Simulation summary

With DFT-r2SCAN, we obtain for BaSr2 [P63/mmc] a V/N of 63.7 Å3/atom.
With r2SCAN+rVV10, we obtain for LiTl2YCl6 [Fm-3m] a net magnetic moment μ of 0.00 Bohr magnetons per atom.